DFT results

rock-salt YS in Fm-3m
functional: PBEsol
density of electronic states g(E) within roughly 0.4 eV on either side of the Fermi level: 0.451 states/eV per atom

AgPt₃La₂Si₄ in P4̄m2, neutral Si on the Pt site (SiPt) (5-fold site), supercell size: 40 atoms
functional: HSEsol
density of electronic states g(E) within roughly 0.4 eV on either side of the Fermi level: 0.311 states/eV per atom

MoTa₇ in C2/m, Hf dopant on a Ta site (HfTa) (next to 8 Ta), 1/28 substitution
functional: r2SCAN
density of electronic states g(E) within roughly 0.4 eV on either side of the Fermi level: 1.158 states/eV per atom

Hf₂SrN₃ in Immm, neutral N monovacancy (VN) (4-fold site), supercell size: 30 atoms
functional: r2SCAN
density of electronic states g(E) within roughly 0.4 eV on either side of the Fermi level: 0.293 states/eV per atom

Al₃Rh in P4₂/mnm
functional: MS2
density of electronic states g(E) within roughly 0.4 eV on either side of the Fermi level: 0.219 states/eV per atom

B2 CoTi
functional: LDA
density of electronic states g(E) within roughly 0.4 eV on either side of the Fermi level: 1.361 states/eV per atom
largest local magnetic moment (spin contribution): 0.001 μ_B

ordered Ta₀.₅Nb₀.₅W in P4/mmm, Ti dopant on a Ta site (TiTa), 1/8 substitution
functional: r2SCAN
density of electronic states g(E) within roughly 0.4 eV on either side of the Fermi level: 0.795 states/eV per atom

γ-AlTi in P4/mmm, Hf dopant on a Ti site (HfTi), 1/16 substitution
functional: r2SCAN+SOC
density of electronic states g(E) within roughly 0.4 eV on either side of the Fermi level: 0.813 states/eV per atom

Al₉Mg₅ in R3̄m, neutral Al monovacancy (VAl) (site 3 of 3), supercell size: 56 atoms
functional: PBEsol
density of electronic states g(E) within roughly 0.4 eV on either side of the Fermi level: 0.420 states/eV per atom

Ta4C2SbAs in P-6m2, Al substituting for As, 1 in 4
functional: rMS-RPBEl
density of electronic states g(E) within roughly 0.4 eV on either side of the Fermi level: 0.398 states/eV per atom

Ga₆Zr₁₀C in P3̄1m
functional: HISS
density of electronic states g(E) within roughly 0.4 eV on either side of the Fermi level: 0.546 states/eV per atom

Cu₃Pt₉B₅ in P6̄2m, neutral Cu monovacancy (VCu), supercell size: 34 atoms
functional: PBEsol
density of electronic states g(E) within roughly 0.4 eV on either side of the Fermi level: 0.268 states/eV per atom

Al₃Co₃Ti₂ in P4mm
functional: PBEsol
density of electronic states g(E) within roughly 0.4 eV on either side of the Fermi level: 0.635 states/eV per atom

Mo₄TaN₅ in Amm2, neutral N self-interstitial (Nᵢ), supercell size: 50 atoms
functional: vdW-DF3-opt2
density of electronic states g(E) within roughly 0.4 eV on either side of the Fermi level: 0.474 states/eV per atom

Ta₃B₄ in Immm, Al dopant on a B site (AlB) (9-fold site), 1/20 substitution
functional: v2-sregTM
density of electronic states g(E) within roughly 0.4 eV on either side of the Fermi level: 0.282 states/eV per atom

GaIn₃P₂Sb₂ in Pm, Al dopant on an In site (AlIn) (site 1 of 3), 1/12 substitution
functional: PBEsol
density of electronic states g(E) within roughly 0.4 eV on either side of the Fermi level: 0.122 states/eV per atom

Al₂Cu₃Zn₃Ca₄ in Pm
functional: PBEsol
density of electronic states g(E) within roughly 0.4 eV on either side of the Fermi level: 0.469 states/eV per atom
arithmetic mean of the Voigt and Reuss shear moduli: 35.94 GPa
Hill-averaged Young's modulus: 90.61 GPa
maximum zone-centre vibrational frequency of the computational cell: 266.1 cm⁻¹
Poisson's ratio (Hill): 0.261
polycrystalline longitudinal sound velocity: 4.962 km s⁻¹

Cu₂YCa₂ in P4/mbm, Mn dopant on a Cu site (MnCu), 1/12 substitution
functional: HSE06
density of electronic states g(E) within roughly 0.4 eV on either side of the Fermi level: 0.587 states/eV per atom
spin polarization near the Fermi level: -3.11 %
largest local magnetic moment (spin contribution): 4.520 μ_B

Fe6CoNi in P4/mmm
functional: HSE06
density of electronic states g(E) within roughly 0.4 eV on either side of the Fermi level: 0.256 states/eV per atom
spin polarization near the Fermi level: -28.96 %
largest local magnetic moment (spin contribution): 3.123 μ_B

Hf3Ta2S3Se7 in P3m1, F substituting for S (site 2 of 3), 1 in 9
functional: r2SCAN+D3(BJ)
density of electronic states g(E) within roughly 0.4 eV on either side of the Fermi level: 0.356 states/eV per atom

SnHfS₂Te₂ in P3m1, neutral Sn monovacancy (VSn) (next to 6 S), supercell size: 36 atoms
functional: LDA
density of electronic states g(E) within roughly 0.4 eV on either side of the Fermi level: 0.644 states/eV per atom

Ru₂MgB₂ in P4/mbm
functional: r2SCAN
density of electronic states g(E) within roughly 0.4 eV on either side of the Fermi level: 0.365 states/eV per atom

RhPt2 in I4/mmm, neutral H interstitial, 27-atom cell
functional: TM
density of electronic states g(E) within roughly 0.4 eV on either side of the Fermi level: 1.538 states/eV per atom

Co3Si2 in P-3m1
functional: optB86b-vdW
density of electronic states g(E) within roughly 0.4 eV on either side of the Fermi level: 0.482 states/eV per atom